zincblende gallium arsenide, Be replacing Ga neighboring antisite As on the Ga sublattice (BeGa–AsGa), charge +1, Cs symmetry, atom: the defect's Be, with 4 As as neighbours
functional: r2SCAN meta-GGA
ω_E (stiffest axis, all other atoms clamped): 481 cm⁻¹
second-highest vibrational wavenumber from the single-atom partial Hessian (all other atoms frozen): 463 cm⁻¹
Einstein wavenumber along the softest principal axis (all other atoms fixed): 407 cm⁻¹

beta-silicon carbide, B replacing Si neighboring B replacing Si (BSi–BSi), 3C polytype, charge -1, Cs symmetry, atom: the defect's B with the longer distance to its nearest C, with 4 C as neighbours
functional: r2SCAN meta-GGA
ω_E (stiffest axis, all other atoms clamped): 686 cm⁻¹
second-highest vibrational wavenumber from the single-atom partial Hessian (all other atoms frozen): 618 cm⁻¹
Einstein wavenumber along the softest principal axis (all other atoms fixed): 538 cm⁻¹

BN (F-43m), Si on B's site next to a vacancy of B, charge 0, Cs symmetry, atom: the defect's Si, with 4 N as neighbours
functional: RPBE at r2SCAN's lattice
ω_E (stiffest axis, all other atoms clamped): 713 cm⁻¹

wurtzite ZnO (P63mc), Cu on Zn's site next to Si on Zn's site, charge +1, C1 symmetry, atom: the defect's Si, with 4 O as neighbours
functional: r2SCAN meta-GGA
ω_E (stiffest axis, all other atoms clamped): 656 cm⁻¹
second-highest vibrational wavenumber from the single-atom partial Hessian (all other atoms frozen): 607 cm⁻¹
Einstein wavenumber along the softest principal axis (all other atoms fixed): 596 cm⁻¹